Formula; Space group; Method; Remark; Formation energy [eV/atom]; lab value
Ga2AlB2Sb5; R3m; MACE-MPA-0 (machine-learned potential); -; 0.19; -
SrLaAg2Bi2; P-3m1; HSE06; -; -0.71; -
ordered Zn0.75Cd0.25Sn2; Pm-3m; MACE-MPA-0 (machine-learned potential); -; 0.08; -
AlN; R3m; r2SCAN; -; -1.62; AlN (hexagonal, P63mc): formation enthalpy = -318.6 kJ/mol
Ga3AlP2Sb2; P3m1; rVV10; doubtful: it includes the strain energy of another functional's geometry; -0.23; -
CaPtZnAl2; I4mm; r2SCAN+D3(BJ)-ATM; -; -0.71; -
AgIrS2; P-3m1; PBEsol; -; -0.20; -
BaGa2B2O7; R32; MS-PBEl; doubtful: it includes the strain energy of another functional's geometry; -2.30; -
Ni5ZnAl2; Cmmm; rSCAN; doubtful: it includes the strain energy of another functional's geometry; -0.47; -
In3Al2AsSb4; R3m; PBEsol; -; -0.11; -
Ga3Al2N4P; R3m; SevenNet-l3i5 (machine-learned potential); -; -0.68; -
BaYAgSe3; Cmcm; r2SCAN; -; -1.81; -
W2CoPt; Pmm2; PBEsol; -; -0.10; -
Ba2Cd2Au4ZnAg; C222; OFR2; doubtful: it includes the strain energy of another functional's geometry; -0.48; -
Rh2Ga2Ge; P-3m1; LDA; -; -0.51; -
Ga6NP4As; R3; PBEsol; -; -0.33; -
InAlTe3; Cmc21; rVV10; -; -0.31; -
BaRuIrAs2; I-4m2; rev-vdW-DF2; -; -0.68; -
AgTeF6; Fm-3m; r2SCAN; -; -1.87; -
TiNbCr4; F-43m; PBEsol; -; -0.10; -
ZnSnSb2; R3m; r2SCAN; -; -0.08; -
TaMn2S6; C2/m; r2SCAN-L; doubtful: it includes the strain energy of another functional's geometry; -0.91; -
KNa2RbAg2Bi2; Pm; r2SCAN; -; -0.35; -
YGaAl2N4; Cm; r2SCAN; -; -1.26; -